{"compound": "monoclinic yttrium niobate", "method": "r²SCAN", "F_vib(50 K) [meV per atom]": 68, "F_vib(100 K) [meV per atom]": 67, "F_vib(200 K) [meV per atom]": 59, "F_vib(298 K) [meV per atom]": 43, "F_vib(600 K) [meV per atom]": -41, "F_vib(1000 K) [meV per atom]": -208}
{"compound": "monoclinic SrBiGaO5", "space_group": "C2/c", "method": "r2SCAN with spin–orbit coupling", "intrinsic σ/τ at 900 K [×10¹⁸ per Ω m s]": 0.00048}
{"compound": "orthorhombic silver metagermanate (Ag2GeO3)", "space_group": "Cmc2_1", "method": "r2SCAN with spin–orbit coupling", "remark": "The undoped crystal's own electrons and holes change the coefficient by 10 μV/K or more up to 10¹⁸ per cm³ at 300 K, up to 10²⁰ at 600 K and up to 10²⁰ at 900 K, and the second set's often at heavier doping and lower temperature too. Those values, of which some even have their sign reversed, hang on the gap, and on giving electrons and holes the same relaxation time. r2SCAN usually makes a gap too narrow. HSE06 gives these bands a gap of 1.18 eV", "intrinsic σ/τ at 300 K [×10¹⁸ per Ω m s]": 0.025, "intrinsic σ/τ at 600 K [×10¹⁸ per Ω m s]": 0.66, "intrinsic σ/τ at 900 K [×10¹⁸ per Ω m s]": 2.4}
{"compound": "orthorhombic BaYCuTe3", "space_group": "Cmcm", "system": "free holes", "method": "HSE06 with spin–orbit coupling", "highest power factor normalised by the relaxation time at 300 K [×10¹⁰ W/(m K² s)]": 3.9, "highest power factor normalised by the relaxation time at 600 K [×10¹⁰ W/(m K² s)]": 12, "highest power factor normalised by the relaxation time at 900 K [×10¹⁰ W/(m K² s)]": 21}